DFT results

DFT (r2SCAN) run on tetragonal In5PdMg (space group P4/mmm) finished: density of states at the Fermi level = 0.39 per eV per atom
r2SCAN+SOC run on rhombohedral FeZn2SbO6 (space group R3) finished: MCA constant = 0.045 MJ/m³, magnetic anisotropy ΔE = 0.030 meV per magnetic atom
r2SCAN+U run on vanadomalayaite (VCaSiO5) finished: average spin moment per V atom including induced moments = 1 μ_B
r2SCAN+rVV10 run on rhombohedral AuLaS (space group R-3m) finished: calculated band gap = 0.00 eV